DFT results

monoclinic In5P2As2Sb [#8] by optPBE-vdW → average volume per atom 30 A^3/atom